Compound & Symmetry & System & Method & Remark & Result \\
\hline
Pt2InAs & Pmn21 & (100) surface, 7.4 Å film & PBE & - & near-Fermi-level density of states (DOS, window half-width ≈ 0.2 eV) 0.373 states/eV per atom \\
PtNiS2 & R3m & - & SCAN & - & near-Fermi-level density of states (DOS, window half-width ≈ 0.2 eV) 0.536 states/eV per atom; ⟨v_F⟩ 5.185 10⁵ m/s \\
FeB-type YNi & Pnma & (010) surface, 8.2 Å film & PBEsol & - & near-Fermi-level density of states (DOS, window half-width ≈ 0.2 eV) 0.755 states/eV per atom \\
ZrGe & Pnma & - & PBEsol & doubtful & near-Fermi-level density of states (DOS, window half-width ≈ 0.2 eV) 0.230 states/eV per atom \\
NTi₂ & #141 & (001) surface plane, 4.4 Å thick film & LDA & - & near-Fermi-level density of states (DOS, window half-width ≈ 0.2 eV) 0.572 states/eV per atom \\
LiAg2 & P-3m1 & (0001) surface, 20.5 Å film & PBE & - & near-Fermi-level density of states (DOS, window half-width ≈ 0.2 eV) 0.287 states/eV per atom \\
AsCaMn₂P & #156 & - & LDA & - & near-Fermi-level density of states (DOS, window half-width ≈ 0.2 eV) 0.658 states/eV per atom; spin polarization P close to the Fermi level 15.88 %; maximum atom-resolved spin moment 1.646 μB \\
AuSn₄ & - & slab cut parallel to the (001) plane, t ≈ 10 Å, outermost Sn atoms replaced with Bi & optB88-vdW & doubtful & near-Fermi-level density of states (DOS, window half-width ≈ 0.2 eV) 0.380 states/eV per atom \\
C₃Ta₂Zr & #59 & (010) surface plane, 9.1 Å thick film & rev-vdW-DF2 & - & near-Fermi-level density of states (DOS, window half-width ≈ 0.2 eV) 0.220 states/eV per atom \\
HfTi3N2 & Amm2 & (010) surface, 13.9 Å film & rev-vdW-DF2 & - & near-Fermi-level density of states (DOS, window half-width ≈ 0.2 eV) 0.693 states/eV per atom \\
WC-type NNb & - & (11-20) surface plane, 8.8 Å thick film & r2SCAN+rVV10 & - & near-Fermi-level density of states (DOS, window half-width ≈ 0.2 eV) 0.531 states/eV per atom \\
CGeSi₂ & #31 & (110) surface plane, 9.2 Å thick film & PBEsol & - & near-Fermi-level density of states (DOS, window half-width ≈ 0.2 eV) 0.234 states/eV per atom \\
khatyrkite (Al₂Cu) & - & (101) surface plane, 9.4 Å thick film & r2SCAN+D3(BJ) & - & near-Fermi-level density of states (DOS, window half-width ≈ 0.2 eV) 0.342 states/eV per atom \\
N₂TaV & #44 & (100) surface plane, 8.5 Å thick film & r2SCAN+rVV10 & - & near-Fermi-level density of states (DOS, window half-width ≈ 0.2 eV) 0.618 states/eV per atom \\
ordered PdSn₀.₅Ge₀.₅ & #31 & (100) surface plane, 3.6 Å thick film & PBE & doubtful & near-Fermi-level density of states (DOS, window half-width ≈ 0.2 eV) 0.777 states/eV per atom \\
MoN₂V & #194 & - & PBE & - & near-Fermi-level density of states (DOS, window half-width ≈ 0.2 eV) 0.299 states/eV per atom \\
4H-Ag & - & (0001) surface plane, 16.9 Å thick film & SCC-DFTB (tight binding) & - & near-Fermi-level density of states (DOS, window half-width ≈ 0.2 eV) 0.344 states/eV per atom \\
HfMoSi & Pnma & (001) surface, 8.1 Å film & PBEsol & - & near-Fermi-level density of states (DOS, window half-width ≈ 0.2 eV) 0.608 states/eV per atom \\
hcp Pd & #194 & (10-10) surface plane, 9.4 Å thick film & PW91 & - & near-Fermi-level density of states (DOS, window half-width ≈ 0.2 eV) 1.657 states/eV per atom \\
Au & - & slab cut parallel to the (111) plane, t ≈ 9 Å, outermost Au atoms replaced with Fe & revPBE & doubtful & near-Fermi-level density of states (DOS, window half-width ≈ 0.2 eV) 0.616 states/eV per atom \\
NTiZr & #31 & - & PBE & - & near-Fermi-level density of states (DOS, window half-width ≈ 0.2 eV) 0.511 states/eV per atom; shear modulus (VRH average) 96.00 GPa; Young's modulus (Voigt–Reuss–Hill average) 245.2 GPa; ν_H 0.277; aggregate compressional wave velocity V_P 7.252 km s⁻¹; v_t (polycrystal) 4.028 km s⁻¹ \\
CNb₂ & #62 & (100) surface plane, 16.3 Å thick film & PBEsol & - & near-Fermi-level density of states (DOS, window half-width ≈ 0.2 eV) 0.549 states/eV per atom \\
alpha-O₃Ti₂ & - & (0001) surface plane, 9.3 Å thick film & PBEsol & - & near-Fermi-level density of states (DOS, window half-width ≈ 0.2 eV) 1.044 states/eV per atom \\
NiPdSi₂ & #11 & (001) surface plane, 17.8 Å thick film & PBEsol & - & near-Fermi-level density of states (DOS, window half-width ≈ 0.2 eV) 0.383 states/eV per atom \\
Si₄TaW & #65 & (010) surface plane, 11.9 Å thick film & PBEsol & - & near-Fermi-level density of states (DOS, window half-width ≈ 0.2 eV) 0.416 states/eV per atom \\
NiCu4 & - & (001) film, about 11 Å thick ({311} on the underlying cubic axes) & BLYP & - & near-Fermi-level density of states (DOS, window half-width ≈ 0.2 eV) 0.480 states/eV per atom \\
SSeV & #156 & - & RPBE & - & near-Fermi-level density of states (DOS, window half-width ≈ 0.2 eV) 0.759 states/eV per atom \\
FeNi & #12 & (100) surface plane, 8.3 Å thick film & r²SCAN & - & near-Fermi-level density of states (DOS, window half-width ≈ 0.2 eV) 0.934 states/eV per atom; spin polarization P close to the Fermi level -65.69 %; maximum atom-resolved spin moment 3.100 μB \\
As₂HfMo & #44 & (010) surface plane, 5.3 Å thick film & r²SCAN & - & near-Fermi-level density of states (DOS, window half-width ≈ 0.2 eV) 0.761 states/eV per atom \\
NiRu & #12 & (100) surface plane, 16.7 Å thick film & PBE+D2 & - & near-Fermi-level density of states (DOS, window half-width ≈ 0.2 eV) 1.235 states/eV per atom \\
PY & #225 & (001) surface plane, 16.8 Å thick film & rev-vdW-DF2 & - & near-Fermi-level density of states (DOS, window half-width ≈ 0.2 eV) 0.092 states/eV per atom \\
Pt2GeSi & P21/m & - & r2SCAN+rVV10 & - & near-Fermi-level density of states (DOS, window half-width ≈ 0.2 eV) 0.228 states/eV per atom \\